DFT results

OsCl4 in Cmmm was studied in HSE06+D3, where its volume per atom equals 25.2 Å3/atom.
C6FI2N3O6 in C2, monoclinic was studied in HSE06+D3(BJ) (remark: doubtful: it includes the strain energy of another functional's geometry), where its ΔEf equals -0.03 eV per atom.
Ba2TaGeO6 in P4/mmm, tetragonal (constrained to the Ba2TaSnO6 lattice) was studied in DFT (r2SCAN), where its C33 equals 126.5 GPa, its C44 equals 82.89 GPa, its isotropic Poisson ratio (VRH) equals 0.196, its longitudinal sound velocity vl (polycrystalline) equals 5.301 km/s, its transverse elastic wave velocity in the polycrystal equals 3.260 km/s and its θD from the mean sound velocity equals 439.0 K.
ScCu3P2 in P-3m1 was studied in PET-OMat-S (machine-learned potential), where its lowest zone-centre optic mode frequency (negative when imaginary) equals 83.32 cm^-1.
Ta4Pd in I4/m, tetragonal (at a pressure of 5 GPa) was studied in DFT (PBEsol), where its volume per atom equals 16.7 Å3/atom.
SrCaY4O8 in Amm2, orthorhombic (under biaxial strain of -1.2% in the (001) plane) was studied in DFT (PBEsol), where its volume per atom equals 14.0 Å3/atom.
Within WC, MgPb2Zn3Te6 in Pmm2, orthorhombic is found to have a calculated Eg (direct) of 0.848 eV.
Within hybrid DFT (HSE06), NiPd2Fe in P4/mmm (+2% biaxial strain in the (001) plane) is found to have a density of states within about 0.2 eV of the Fermi energy of 0.476 states/eV per atom, a spin polarisation near the Fermi level of -56.68 % and a maximum local spin moment of 3.696 μB.